Calculated properties

With DFT-r2SCAN, we obtain for migration of the Al interstitial in polar orthorhombic HfO2 (charge state +3) (remark: 1 of the search's elastic bands or relaxations gave no result, which could hide a lower path) a migration barrier along [0 0 1] of 2.13 eV, an Em in the (0 1 0) plane (upper bound) of 2.86 eV and a three-dimensional diffusion barrier (upper limit) of 3.81 eV.